Computed values

Crystal	Symmetry	System	Functional	Remark	Result
AgAu	Pmma, orthorhombic	lattice parameters set to PdAu values	PBEsol	-	density of states within about 0.2 eV of the Fermi energy 0.244 states/eV per atom; average Fermi velocity 12.12 10⁵ m/s
K2AuBr2Cl2	Cmmm	-	MACE-MPA-0 (machine-learned potential)	-	cell volume per atom 33.9 Å³/atom
Ga₃Ir₄Si	P4/mmm, tetragonal	-	HSE06	-	calculated band gap 0.00 eV
Al₂InMn	I4/mmm, tetragonal	-	HSE06	-	density of states within about 0.2 eV of the Fermi energy 0.395 states/eV per atom; spin polarization near the Fermi level -20.96 %; maximum atom-resolved spin moment 4.269 μB
In2TlAl2Sb5	Imm2	at 1.5 GPa	PBEsol	-	cell volume per atom 31.7 Å³/atom
γ'-MoC	P63/mmc	at 8 GPa	r2SCAN	-	relative volume change -2.128 %
CoN	F-43m	-3% uniaxial strain along [110]	TM	-	cell volume per atom 9.4 Å³/atom
yttrium niobate	P2/c, monoclinic	under an applied pressure of 7.5 GPa	r2SCAN	-	total (electronic + ionic) dielectric constant 15.9
Cu₂Si₂Y	I4/mmm, tetragonal	-	HISS	-	density of states within about 0.2 eV of the Fermi energy 0.168 states/eV per atom
CuLuO₂	P6₃/mmc, hexagonal	-	r2SCAN+D3(BJ)	without LO-TO splitting	maximum zone-center phonon frequency (no LO-TO splitting) 751 cm⁻¹
KBrF6	R-3	-	r2SCAN+D4	-	cell volume per atom 14.4 Å³/atom
CuP₃Si₂	Imm2, orthorhombic	-	PET-OMat-S+D3(BJ) (machine-learned potential)	-	cell volume per atom 17.5 Å³/atom